1. rutile TiO₂, Ta-for-Ti substitution (Ta_Ti), charge 0, spin 1/2, about C2v symmetry, nucleus: Ti with 6 O at 1.93 to 2.00 Å, 3.56 Å from the atom with the most spin, mean of 2 alike: PBEsol on HSE06 geometries (remark: not checked against measurements; the defect's images may have set the spin's place) quadrupole coupling eQVzz/h of ⁴⁷Ti -12.0 MHz